First-principles data

compound & space group & case & functional & remark & formation energy [eV/atom] \\
\hline
Pb2SnTiO6 & Amm2 & - & PBE & - & -1.8 \\
Si3GeO8 & Immm & - & SevenNet-l3i5 (machine-learned potential) & - & -2.3 \\
Ga$_{2}$SbAs & #156 & P3m1 order with 12% unlike pairs & PBEsol & - & -0.2 \\
AlIn$_{3}$Sb$_{3}$As & #6 & - & PBE & - & -0.1 \\
AlIrPt & #156 & - & PBE & - & -0.5 \\
TaPtS4 & P2/m & - & optB88-vdW & - & -0.8 \\
Cs2PbMgBr6 & P4/mmm & - & PET-OMat-S (machine-learned potential) & - & -1.6 \\
FeHgLiF$_{6}$ & #163 & - & PBE+U & - & -2.5 \\
TiLuSO$_{6}$ & #149 & - & PBEsol & - & -2.4 \\
LiPSe$_{2}$ & #9 & - & PET-OMat-S (machine-learned potential) & - & -0.5 \\
FeY$_{2}$BaO$_{5}$ & #127 & - & PBE+U & - & -3.2 \\
Al$_{3}$Ga$_{2}$InSb$_{6}$ & #157 & - & PBE & - & -0.1 \\
Ga$_{4}$AsPSb$_{2}$ & #6 & - & PBE & - & -0.2 \\
Co$_{4}$GeSi$_{3}$ & #4 & - & LDA & doubtful: it includes the strain energy of another functional's geometry & -0.6 \\
Ni$_{2}$CoMnB$_{2}$ & #42 & - & PET-OMat-S (machine-learned potential) & - & -0.3 \\
ZrVC$_{2}$ & #123 & - & MACE-MPA-0 (machine-learned potential) & - & -0.5 \\
C15 TiCo2 & Fd-3m & - & PBE & - & -0.3 \\
Al$_{2}$TiLaO$_{6}$ & #121 & - & PBE & - & -2.9 \\
Cd$_{2}$TeSe & #99 & - & rev-vdW-DF2 & - & -0.3 \\
cesium copper tribromide & #20 & - & PBE & doubtful: it includes the strain energy of another functional's geometry & -1.0 \\
Ga5AlN5As & Cm & - & PBEsol & - & -0.6 \\
ScLaSi$_{2}$O$_{7}$ & #5 & - & PBEsol & - & -3.2 \\
WSeTe & #6 & - & LDA & doubtful: it includes the strain energy of another functional's geometry & -0.3 \\
Cd$_{3}$Ge$_{2}$MgO$_{6}$ & #99 & - & LDA & doubtful: it includes the strain energy of another functional's geometry & -1.0 \\
V$_{3}$Ti$_{3}$GeSi$_{2}$ & #189 & - & PBEsol & - & -0.6 \\
SnSi$_{3}$O$_{8}$ & #5 & - & LDA & - & -2.7 \\
Mg2YPO6 & Cc & - & r2SCAN+rVV10 & doubtful: it includes the strain energy of another functional's geometry & -2.9 \\
Heusler InAu$_{2}$Lu & - & - & RPBE & - & -0.6 \\
LuLaSe$_{3}$ & #11 & - & MACE-MPA-0+D3(BJ) (machine-learned potential) & doubtful: it relaxed to a cell whose proportions differ from the given one's by over 8% & -1.9 \\
PbCdSe$_{2}$ & #166 & - & PET-OMAD-S (machine-learned potential) & - & -0.5 \\
TiTaAl2 & P2/m & - & PET-OMat-S (machine-learned potential) & - & -0.1 \\
AgHf$_{2}$ & #139 & - & AM05 & - & -0.1 \\